HSE06 with spin–orbit coupling gives MgSe/ZnSTe (56.25% Te), strained to InP (001) an electron barrier from the first layer into the second of -0.123 eV, a hole barrier from the first layer into the second of -1.463 eV, a calculated first layer's gap of 3.524 eV and a calculated second layer's gap of 1.938 eV.